Simulation summary

Q: What does PBEsol ΔSCF on HSE06 geometries give for an O atom (bonded to 1 Si at 1.65 Å and 2 Hf at 2.09 to 2.58 Å; 3.5 Å from the defect's centre; 0.9 Å into the amorphous SiO2 from the interface) at interstitial H (charge +1; 2.0 Å into the amorphous SiO2 from the interface) in a stack of amorphous Hf0.5Zr0.5O2 film on amorphous SiO2 (remark: atoms' shifts narrowly missed their lab check; one small model of the interface; not converged with the cell's size)?
A: The core-level O 1s binding-energy shift (relative to the same atom without the defect) is 0.31 eV and the initial-state part of the O 1s shift (relative to the same atom without the defect) is 0.31 eV.

Task: estimate the PBEsol ΔSCF on r2SCAN+rVV10 geometries result for an O atom (bonded to C, and to Si of the surface) of intact adsorbed hexafluoroacetylacetone (enol) on NH2-, OH- and NH-terminated amorphous Si2N2O (1.7, 3.4 and 3.4 per nm², respectively) (adsorption density 0.85 nm⁻²) (remark: not checked against measurements; one small patch, and a learned potential made the glass; the surface is metastable, as it has a lower form; at best metastable, as a reacted form is lower).
Answer: core-level O 1s binding-energy shift (relative to O bonded to C in gaseous Hhfac) -1.69 eV

Task: estimate the PBEsol ΔSCF on r2SCAN geometries result for an O atom (bonded to 1 W at 1.96 Å and 2 Hf at 2.04 to 2.36 Å; 2.4 Å from the defect's centre; 2.2 Å into the monoclinic HfO2(010) from the electrode's outer plane) at interstitial O (1.3 Å outside the electrode's outer plane) in a stack of monoclinic HfO2(010) film with W(110) top and bottom electrodes and 5.6 × 10¹⁴ cm⁻² of extra oxygen (remark: atoms' shifts narrowly missed their lab check; one small model of the interface; the shift's zero is unsure by a few tenths of an eV).
Answer: core-level O 1s binding-energy shift (relative to the mean line 3 to 5.5 Å from the metal in the monoclinic HfO2(010) without the defect) -0.88 eV, initial-state part of the O 1s shift (relative to the mean line 3 to 5.5 Å from the metal in the monoclinic HfO2(010) without the defect) -0.30 eV and final-state (screening) part of the O 1s shift (relative to the mean line 3 to 5.5 Å from the metal in the monoclinic HfO2(010) without the defect) -0.58 eV

Task: estimate the r2SCAN ΔSCF result for an O atom (neighbours In at 2.04 Å (which has 5 O), In at 2.05 Å (5 O), In at 2.22 Å (5 O); 2.55 Å from the defect) at an O vacancy holding one H (charge -1; as H on metal; the missing O was bonded to 3 In and 1 Ga; nearest metals In at 1.6 Å, Ga at 1.7 Å, In at 2.4 Å, In at 2.4 Å and Ga at 3.6 Å) in a-InGaO (In:Ga = 1:1) (remark: not checked against measurements; a learned potential made the glass; metals trap two of the electrons, and in HSE06 such forms are almost never as stable as charge +1; without the cell's charged background, about 0.2 eV higher per unit of positive charge).
Answer: core-level O 1s binding-energy shift (relative to its element's mean in the defect-free film) -0.68 eV

Q: What does HSE06 ΔSCF on r2SCAN geometries give for an O atom (neighbours Ga at 1.94 Å (which has 4 O), In at 2.10 Å (5 O), In at 2.16 Å (6 O); 1.68 Å from the defect) at an O vacancy (charge +2; the missing O was bonded to 4 In; nearest metals In at 2.3 Å, In at 2.4 Å, In at 2.4 Å, Zn at 2.8 Å and In at 3.3 Å) in amorphous In-Ga-Zn oxide (In:Ga:Zn = 1:1:2) (remark: not checked against measurements; a learned potential made the glass; includes a lasting rearrangement of the glass; without the cell's charged background, about 0.2 eV higher per unit of positive charge)?
A: The core-level O 1s binding-energy shift (relative to its element's mean in the defect-free film) is -0.01 eV.

Task: estimate the r2SCAN ΔSCF result for an O atom (neighbours Ga at 1.88 Å (which has 5 O), Ga at 2.08 Å (5 O), In at 2.17 Å (5 O), In at 2.34 Å (5 O); 1.56 Å from the defect) at an O vacancy (charge +2; the missing O was bonded to 2 In and 1 Ga; nearest metals Ga at 2.0 Å, In at 2.1 Å, In at 2.5 Å, In at 3.0 Å and In at 3.2 Å) in a-InGaO (In:Ga = 1:2) (remark: not checked against measurements; a learned potential made the glass; without the cell's charged background, about 0.2 eV higher per unit of positive charge).
Answer: core-level O 1s binding-energy shift (relative to its element's mean in the defect-free film) 0.52 eV

Q: What does LAK ΔSCF on r2SCAN geometries give for an O atom (neighbours Ga at 1.86 Å (which has 4 O), In at 2.25 Å (5 O), In at 2.35 Å (6 O), In at 2.41 Å (6 O); 2.4 Å from the defect) at an O vacancy (charge 0; the missing O was bonded to 1 In and 2 Ga; nearest metals Ga at 1.7 Å, Ga at 2.0 Å, In at 2.4 Å, In at 2.9 Å and Ga at 3.7 Å) in a-InGaO (In:Ga = 2:1) (remark: not checked against measurements; a learned potential made the glass; it may ionize in a larger cell)?
A: The core-level O 1s binding-energy shift (relative to its element's mean in the defect-free film) is 0.03 eV.

Q: What does HSE06 ΔSCF on r2SCAN geometries give for a hafnium–zinc defect pair (Hf_In–Zn_In) in bixbyite In2O3 (charge 0, on the In site with 6 O at 2.13 to 2.23 Å and the In site with 6 O at 2.18 Å, atom: O with 1 Hf at 2.12 Å, 2 In at 2.13 to 2.19 Å and 1 Zn at 2.24 Å, 2.1 Å from the defect) (remark: such values missed their lab check)?
A: The core-level O 1s binding-energy shift (relative to the perfect crystal) is -0.10 eV.

Q: What does LAK ΔSCF on r2SCAN geometries give for an O atom (of a hydroxyl; neighbours Ga at 2.00 Å (which has 5 O), In at 2.17 Å (6 O), In at 2.43 Å (5 O); H at 0.981 Å; 0.98 Å from the defect) at an O vacancy holding two H (charge +2; as one H on metal and a hydroxyl; the missing O was bonded to 3 Ga; nearest metals Ga at 1.9 Å, Ga at 2.2 Å, Ga at 2.3 Å, In at 3.5 Å and Ga at 3.7 Å) in a-InGaO (In:Ga = 1:5) (remark: a learned potential made the glass; without the cell's charged background, about 0.2 eV higher per unit of positive charge)?
A: The core-level O 1s binding-energy shift (relative to its element's mean in the defect-free film) is 1.50 eV.

Task: estimate the r2SCAN ΔSCF result for an O atom (neighbours Zn at 1.98 Å (which has 4 O), In at 2.05 Å (4 O), In at 2.22 Å (6 O); 2.28 Å from the defect) at an O vacancy (charge +2; the missing O was bonded to 3 In and 1 Zn; nearest metals Zn at 2.1 Å, In at 2.2 Å, In at 2.4 Å, In at 2.6 Å and In at 3.5 Å) in amorphous In-Ga-Zn-O (In:Ga:Zn = 2:1:3) (remark: not checked against measurements; a learned potential made the glass; includes a lasting rearrangement of the glass; without the cell's charged background, about 0.2 eV higher per unit of positive charge).
Answer: core-level O 1s binding-energy shift (relative to its element's mean in the defect-free film) 0.39 eV

Q: What does PBEsol ΔSCF on HSE06 geometries give for an O atom (bonded to 1 Si at 1.62 Å and 1 Sb at 2.01 Å with an angle of 148°; bonded to the added Sb; 0.1 Å into the amorphous SiO2 from the Si/SiO2 interface at the channel's upper face) at a Si dangling bond (backed by two Si and one O) with Sb in place of the Si (charge 0; 0.3 Å into the Si from the Si/SiO2 interface at the channel's upper face) in a stack of HfO2/SiO2 on Si(001) (remark: atoms' shifts narrowly missed their lab check; one small model of the interface)?
A: The core-level O 1s binding-energy shift (relative to the same atom without the defect) is -0.86 eV, the initial-state part of the O 1s shift (relative to the same atom without the defect) is -0.45 eV and the final-state (screening) part of the O 1s shift (relative to the same atom without the defect) is -0.41 eV.

Task: estimate the HSE06 ΔSCF on r2SCAN geometries result for the O atom (of those within 4 Å) whose 1s level changes most at an O vacancy (charge +2) in a-GaZnO (Ga:Zn = 1:1) (remark: not checked against measurements; a learned potential made the glass; without the cell's charged background, about 0.2 eV higher per unit of positive charge; most sites include a lasting rearrangement of the glass).
Answer: core-level O 1s binding-energy shift (relative to its element's mean in the defect-free film, mean over 36 sites) 0.46 eV, core-level O 1s binding-energy shift (relative to its element's mean in the defect-free film, lowest of 36 sites) -1.06 eV, core-level O 1s binding-energy shift (relative to its element's mean in the defect-free film, highest of 36 sites) 1.43 eV, core-level O 1s binding-energy shift (relative to its element's mean in the defect-free film, mean over the 12 sites where it's bonded to 2 Ga and 1 Zn) 0.42 eV, core-level O 1s binding-energy shift (relative to its element's mean in the defect-free film, mean over the 3 sites where it's bonded to 2 Ga and 2 Zn) 0.53 eV and core-level O 1s binding-energy shift (relative to its element's mean in the defect-free film, mean over the 5 sites where it's bonded to 3 Ga) 0.98 eV